{"compound": "In2MgBa2As4", "space_group": "C2/m", "method": "r2SCAN+rVV10", "volume [Å³/atom]": 28}
{"compound": "NpSc3Na4Se8", "space_group": "R-3m", "method": "r²SCAN", "volume [Å³/atom]": 24}
{"compound": "HoLiGe", "space_group": "P-62m", "method": "r²SCAN", "volume [Å³/atom]": 20}
{"compound": "PdFr5O2Se", "space_group": "P4/mmm", "method": "r2SCAN+rVV10", "volume [Å³/atom]": 38}